{"formula": "Au2InSn", "case": "(11-20) film, about 8 Å thick (on the ordered crystal's own axes), with Bi for the outermost In", "xc": "HSE06", "density of states within about 0.2 eV of the Fermi level [states/eV per atom]": 0.357}
{"formula": "Au2Al", "case": "(110) film, about 10 Å thick, with Hg for the outermost Au", "xc": "r2SCAN", "remark": "doubtful", "density of states within about 0.2 eV of the Fermi level [states/eV per atom]": 0.250}